| Crystal | Case | Functional | Remark | NQCC C_Q for Ga-71 [MHz] |
|---|---|---|---|---|
| melt-quenched amorphous InGaZnO4 (quench rate 270 K/ps) | Ga atom (bonded to 4 O at 1.82 to 1.87 Å), defect-free, quenched sample 3 | r²SCAN with semicore states | such values missed their lab check; a learned potential made the glass | 9.1 |